| Compound | Space group | Case | Method | Remark | Result |
|---|---|---|---|---|---|
| rhombohedral CrCl3 | - | - | r2SCAN+rVV10 | doubtful | conduction-band effective mass 2.65 m₀ |
| rhombohedral Br6 Na3 Sm1(11-20) | #148 | film thickness 7.4 Å | GGA-PBEsol | - | WF 6.06 eV |
| cubic Al1 Cu1 Pd1 Zn1(1 1 0) | #216 | film thickness 10.6 Å | r²SCAN | - | γ_surf 1.36 J/m^2 |
| monoclinic Al1 In6 Sb7 | #8 | substitutional Pb on the In site (site 4 of 6), 1 out of 18 | DFT-LDA | doubtful | total spin magnetic moment of the cell 0.242 Bohr magnetons; maximum local spin moment 0.045 Bohr magnetons |
| tetragonal Pd2 Y3 | #127 | neutral antisite Pd on the Y sublattice (4-fold site), Pd-rich case, periodic cell with 30 atoms | PET-OMat-S (machine-learned potential) | - | defect formation energy -2.26 eV |
| rhombohedral Cr1 Se8 V3 | #166 | - | HSE | doubtful: the cells may be in different spin or electronic states, so their differences needn't come from the stated change | electronic DOS in a window of about ±0.4 eV centered on the Fermi energy 0.299 states/eV per atom; spin polarization ratio near the Fermi energy 65.84 %; maximum local spin moment 3.010 Bohr magnetons |
| trigonal Ta3 Ti1 V8 | #156 | - | HSE12 | - | electronic DOS in a window of about ±0.4 eV centered on the Fermi energy 0.907 states/eV per atom |
| tetragonal Cu4 Mo1(1 1 0) | #139 | film thickness 7.2 Å | GGA-PBEsol | - | WF 4.55 eV |
| Ta2MoCrN4 | P-6m2 | Sn substituting for Cr, 1 in 4 | r²SCAN | - | a-axis length 2.872 angstrom; c-axis lattice parameter 11.41 angstrom; average distance from the dopant site to its 6 nearest neighbors 2.198 angstrom; volumetric strain based on volume per atom 2.977 % |
| rhombohedral Cl2 F2 La2 Se1 | #166 | - | HSE06+D3 | - | conduction-band effective mass 0.63 m₀ |
| hexagonal Ca5 Mg1(11-20) | #187 | film thickness 7.6 Å | MVS | - | WF 2.66 eV |
| HfSe3 | - | S substituting for Se (3-fold site) in a sheet, 1 in 48 | DFT-LDA | - | ionization energy 5.56 eV |
| trigonal Ca2 Cu2 Mg1 | #164 | neutral missing Cu atom, supercell of 30 atoms | HSE | - | electronic DOS in a window of about ±0.4 eV centered on the Fermi energy 0.544 states/eV per atom |
| hexagonal Ru2 Sn3 Ti3 | #189 | - | r²SCAN | - | electronic DOS in a window of about ±0.4 eV centered on the Fermi energy 0.520 states/eV per atom |
| monoclinic Al1 In3 Mg2 Te8 | #5 | - | MGGAC | - | conduction-band effective mass 0.25 m₀ |
| monoclinic Br6 Ge1 Mn2 | #12 | - | rVV10 | - | theoretical largest energy gap near the Fermi level 1.517 eV; theoretical energy gap between occupied and unoccupied states 1.517 eV |